VBaNaF$_6$ (P312) (+1% (0001) biaxial strain, out-of-plane dimension fixed) was studied in rSCAN, where its magnetic moment equals 0.22 μB/atom.
Within r2SCAN+SOC, Au$_2$MnCa (Fm-3m) is found to have a magnetic moment of 1.14 μB/atom.
Within PBEsol+SOC, PtCo$_7$ (Fm-3m) ((001) biaxial strain, ε = +3%) is found to have a magnetic moment of 1.49 μB/atom.
C$_6$H$_{16}$CoN$_{10}$O$_8$ (P-1) was studied in optPBE-vdW, where its magnetic moment equals 0.07 μB/atom.
Within PBEsol, IrFe$_5$ (Amm2) (under +0.75% shear between [100] and [001]) (remark: doubtful) is found to have a magnetic moment of 0.04 μB/atom.
Fe3B (I-42m) (+1.5% biaxial strain in the (001) plane) was studied in r²SCAN, where its magnetic moment equals 1.71 μB/atom.
GaFeMn$_6$O$_2$ (Fm-3m) was studied in HSE06, where its magnetic moment equals 2.33 μB/atom.
Within r2SCAN+SOC, MnAl (Pm-3m) (+1% biaxial strain in the (110) plane) is found to have a magnetic moment of 1.62 μB/atom.
monoclinic VPtSe3Te (Cm, #8) (ε_biax = +2% in the (100) plane) was studied in HSE06+D3(BJ), where its magnetic moment equals 0.17 μB/atom.
InPt$_2$Cr (P4/mmm) was studied in MN15-L, where its magnetic moment equals 0.00 μB/atom.
Within r²SCAN, AuPt$_4$Mn$_5$ (P4/mmm) (remark: not the ground state) is found to have a magnetic moment of 2.24 μB/atom.
Pt$_2$Co$_3$Mo$_3$ (Pmm2) was studied in HSE06, where its magnetic moment equals 0.88 μB/atom.
NiLa$_2$O$_4$ (I4/mmm) (under +1.8% shear between [100] and [001]) was studied in PBEsol (remark: not the ground state), where its magnetic moment equals 0.07 μB/atom.
Al$_{10}$Ni$_2$NbTaTi$_2$ (I4/mmm) was studied in HISS, where its magnetic moment equals 0.43 μB/atom.
Ga$_3$Co$_2$Fe (P4/mmm) was studied in LDA, where its magnetic moment equals 0.00 μB/atom.
AlTi$_3$Ag$_3$Co (C222) was studied in OFR2 (remark: doubtful), where its magnetic moment equals 0.28 μB/atom.